Computed values

Q: What does r2SCAN+rVV10 give for Au substituting for In in ordered In₀.₇₅Al₀.₂₅As in P4̄3m (alloy with ordered site occupancies)?
A: The distance from the Au atom to its nearest neighbour, As (charge 0) is 2.53 Å, the displacement of the Au atom from the lattice site (charge 0) is 0.01 Å, the distance from the Au atom to its nearest neighbour, As (charge -1) is 2.54 Å, the displacement of the Au atom from the lattice site (charge -1) is 0.00 Å, the distance from the Au atom to its nearest neighbour, As (charge -2) is 2.51 Å and the displacement of the Au atom from the lattice site (charge -2) is 0.05 Å.